Task: estimate the rev-vdW-DF2 result for neutral Te<sub>i</sub> in WNbSTe<sub>3</sub> (P3m1) (24-atom cell) (remark: doubtful: the cells may differ in a second way, such as a distortion that only some of them made, so their differences needn't come from the stated change).
Answer: density of states within about 0.4 eV of the Fermi level 0.426 states/eV per atom

Q: What does r²SCAN+D4 give for a two-dimensional structure of GaInSe<sub>2</sub> (P3m1) (2 layers) (remark: doubtful)?
A: The ionization energy is 6.04 eV.

Q: What does PBE give for neutral Co<sub>Ta</sub> in CoTaSb (F-43m) (24-atom cell)?
A: The density of states within about 0.4 eV of the Fermi level is 0.792 states/eV per atom, the spin polarisation near the Fermi level is -20.17 %, the net spin moment of the cell is 1.341 μB and the largest spin moment on one atom is 1.196 μB.

Task: estimate the PBEsol result for a (1 0 0) slab of orthorhombic perovskite GaLaO<sub>3</sub> (5.5 Å film).
Answer: electron affinity 2.58 eV

Task: estimate the PBE result for Al<sub>2</sub>GaInSb<sub>4</sub> (I-42m).
Answer: hole mass (harmonic mean over directions) 0.073 m_e, shear modulus (Hill average) 26.65 GPa, Young's modulus (Hill average) 67.02 GPa, highest zone-centre vibration of the computed cell 307.6 cm⁻¹, energy of mixing from InAlSb2 and GaAlSb2 in the P-4m2 structure -0.546 meV/atom and Poisson's ratio (Hill average) 0.257

Task: estimate the PBE+D3(BJ) result for ZrSrTe<sub>6</sub> (Amm2).
Answer: density of states within about 0.2 eV of the Fermi level 0.388 states/eV per atom

Q: What does r²SCAN+D4 give for neutral V<sub>B</sub> in LaBC (I4mm) (24-atom cell)?
A: The density of states within about 0.4 eV of the Fermi level is 0.412 states/eV per atom.

Q: What does PBE give for Cs<sub>4</sub>I<sub>3</sub>Br (Im-3m)?
A: The longitudinal speed of sound in a polycrystal is 2.066 km/s, the transverse speed of sound in a polycrystal is 1.164 km/s and the elastic Debye temperature is 105.4 K.

Task: estimate the PBE result for neutral V<sub>Sn</sub> in Sn<sub>3</sub>TiS<sub>7</sub>Te (R3m) (24-atom cell) (remark: doubtful: a reported test of magnetic order or of stability may not show what is said of it).
Answer: mean outward shift of the defect site's first shell of neighbours 0.360 Å and largest shift of a host atom 1.912 Å

Q: What does PBEsol give for a (1 0 1) slab of ZnIr<sub>2</sub>B<sub>2</sub> (I4/mmm) (5.8 Å film)?
A: The work function is 4.69 eV.

Task: estimate the HSE06 result for a (0 1 0) slab of ZnMg<sub>5</sub>O<sub>6</sub> (Cmmm) (12.7 Å film).
Answer: ionization energy 5.53 eV

Q: What does MACE-MPA-0 (machine-learned potential) give for Ti<sub>In</sub> (next to 2 As and 2 P) in Ga<sub>4</sub>In<sub>2</sub>PAs<sub>5</sub> (Pm) (1 in 4)?
A: The substitution energy is 0.06 eV.

Task: estimate the PBE result for Ga<sub>Zn</sub> in ZnBeO<sub>2</sub> (Pmn2<sub>1</sub>) (under -2% of biaxial strain in the (001) plane (on the ordered crystal's own axes), 12.5% Ga).
Answer: lattice constant a 2.878 Å, lattice constant b 5.294 Å, lattice constant c 4.841 Å, mean distance from the doped site to its 4 nearest neighbours 1.898 Å and change in volume per atom 0.801 %

Q: What does WC give for a (1 0 0) slab of Al<sub>4</sub>La (I4/mmm) (6.5 Å film) (remark: doubtful)?
A: The density of states within about 0.2 eV of the Fermi level is 0.345 states/eV per atom.

Q: What does r2SCAN give for neutral Ge<sub>C</sub> in Ge<sub>2</sub>Si<sub>5</sub>C (I-4) (32-atom cell)?
A: The calculated widest gap near the Fermi level is 0.210 eV and the calculated gap between filled and empty levels is 0.210 eV.

Q: What does r2SCAN give for As<sub>Se</sub> (next to 3 Nb) in WNbSe<sub>4</sub> (P-6m2) (1 in 16)?
A: The density of states within about 0.4 eV of the Fermi level is 0.407 states/eV per atom.

Q: What does PBE+D3(BJ) give for a two-dimensional structure of Pt<sub>3</sub>Se<sub>4</sub>Te<sub>2</sub> (P3m1) (1 layer)?
A: The density of states within about 0.2 eV of the Fermi level is 0.272 states/eV per atom.

Q: What does r²SCAN+rVV10 give for a two-dimensional structure of SnSb<sub>2</sub>Te<sub>4</sub> (R-3m) (1 layer)?
A: The electron affinity is 4.19 eV.

Q: What does PBE+D3(BJ) give for a sheet of W3ReS6Se2 (Cm) (1 layer)?
A: The calculated band gap is 0.00 eV.

Task: estimate the PET-OMAD-S (machine-learned potential) result for AgAu<sub>2</sub>Pt<sub>3</sub> (Amm2) (remark: without LO-TO splitting).
Answer: highest zone-center phonon frequency 181 cm-1

Task: estimate the MACE-MPA-0 (machine-learned potential) result for Co<sub>3</sub>Ti<sub>3</sub>Si<sub>2</sub>Ge (P-6).
Answer: elastic Debye temperature 488.5 K

Task: estimate the HSE06 result for Si<sub>2</sub>GeO<sub>6</sub> (C222) (remark: doubtful: it includes the strain energy of another functional's geometry).
Answer: energy of mixing from SiO2 and GeO2 in the P6222 structure 3.143 meV/atom

Q: What does HSE06 give for a (11-20) slab of Hg<sub>2</sub>MgS<sub>2</sub>Se (P3m1) (8.4 Å film)?
A: The calculated smallest direct gap is 2.117 eV.

Q: What does PBE+D3(BJ) give for a two-dimensional structure of ZrTe<sub>5</sub> (Cmcm) (1 layer)?
A: The work function is 4.34 eV.

Task: estimate the PBEsol result for S substituting for As (site 2 of 3) in Ga2Al2As3Bi (Pm) (1 in 12).
Answer: calculated gap between filled and empty levels 0.000 eV

Q: What does PBE0@PBE give for the (100) surface of monoclinic InGaO3 (C2/m) (19.1 Å film)?
A: The ionization energy is 8.30 eV.

Task: estimate the PBE result for V<sub>2</sub>Nb<sub>4</sub>C<sub>3</sub> (C2/m) (remark: without LO-TO splitting).
Answer: highest zone-center phonon frequency 648 cm-1

Q: What does rev-vdW-DF2 give for SnPbSe<sub>2</sub>Te (R3m)?
A: The volume is 29.1 Å³/atom.

Q: What does SevenNet-l3i5 (machine-learned potential) give for Ti3CrFe4S8 (P-3m1) (remark: doubtful: it relaxed to a cell whose proportions differ from the given one's by over 8%)?
A: The elastic constant C44 is 94.99 GPa, the highest zone-centre vibration of the computed cell is 367.6 cm⁻¹ and the energy of mixing from TiFeS2 and CrFeS2 in the P-3m1 structure is 8.548 meV/atom.

Task: estimate the r2SCAN result for Be<sub>3</sub>Te<sub>2</sub>S (Cc).
Answer: lattice constant a 6.613 Å, lattice constant b 11.45 Å and lattice constant c 6.601 Å

Q: What does vdW-DF2 give for O substituting for N in layered hexagonal AlN (P63/mmc) (1 in 24) (remark: doubtful: it includes the strain energy of another functional's geometry)?
A: The substitution energy is 0.42 eV.

Task: estimate the PBE+D3(BJ) result for a two-dimensional structure of InTe (R3m) (2 layers).
Answer: cleavage energy 0.32 J/m2